Within PBE force theorem, Cs2MnPdCl6 (P4/mmm) (transition: Néel) is found to have a Curie–Weiss temperature from the magnetic force theorem of -128 K, a magnon bandwidth W (force theorem) of 405 meV and a speed of spin waves within the force-theorem approach of 30.9 km s⁻¹.